1. monoclinic BiCuO3 (space group P2_1/c, no. 14), (001) facet, t_film = 16.7 Å: PBEsol+U ionization potential (IP) 5.57 eV
2. Ga3NPSb (space group C2), Se substituting for Sb, 1 in 5: r2SCAN+SOC energy of substitution -1.41 eV
3. cubic Cu4AgGd (space group F-43m, no. 216), neutral antisite silver on the copper sublattice, 24-atom host supercell: DFT-PBEsol density of states N(E) averaged over approximately EF ± 0.4 eV 0.493 states/eV per atom, degree of spin polarisation around EF -11.06 %, total magnetization of the cell 28.77 Bohr magnetons, maximum spin magnetic moment on a single atom 7.004 Bohr magnetons
4. Au2Zr, (100)-oriented film, about 7 Å thick, with silver in place of the outermost gold: DFT (LDA) density of states N(E) averaged over approximately EF ± 0.2 eV 1.010 states/eV per atom
5. rhombohedral ordered In0.5Al0.5Se (space group R3m, no. 160), neutral selenium vacancy defect (site 2 of 2), 28-atom simulation cell, with respect to the elemental phases: SCAN+rVV10 (remark: doubtful: it includes the strain energy of another functional's geometry) E_f 2.32 eV
6. ZnCuMg4, (100)-oriented film, about 13 Å thick, with calcium in place of the outermost magnesium: DFT-PBEsol density of states N(E) averaged over approximately EF ± 0.2 eV 0.537 states/eV per atom
7. Sb2STe2 (space group P2/m), sheet, 3 layers: SG4 ionization potential (IP) 4.87 eV
8. orthorhombic magnesium orthovanadate (Mg3V2O8) (space group Cmce, no. 64), substitutional gallium impurity at the magnesium site (site 2 of 2), 1 out of 6: DFT-r2SCAN calculated widest gap in the density of states around EF 3.256 eV, calculated occupied-unoccupied gap 0.000 eV [measured: undoped Mg3V2O8 (Cmce): optical gap = 3.85 eV (fundamental absorption boundary, optical absorption)]
9. orthorhombic ordered Hf0.5Ti0.5VGe (space group Cmcm, no. 63): BEEF-vdW density of states N(E) averaged over approximately EF ± 0.4 eV 0.650 states/eV per atom
10. tetragonal ordered Mg2In2.5Ga0.5 (space group P4/mmm, no. 123): PET-OMat-S (machine-learned potential) atomic volume 23.5 Å³/atom
11. orthorhombic Pd6Sc3LuY2 (space group Immm, no. 71): DFT-PBEsol mean nearest-neighbour (NN) distance of lutetium for a coordination number of 8 2.873 Å
12. Pb2Sn2SeTe3 (space group C2/m), Cl substituting for Te (next to 4 Pb and 2 Sn), 8.33% Cl: DFT-r2SCAN length of lattice vector a 14.94 Å, lattice parameter b 4.480 Å, unit-cell parameter c 7.817 Å, mean dopant–neighbour distance over the 6 closest atoms 3.252 Å, relative change in volume per atom -0.043 %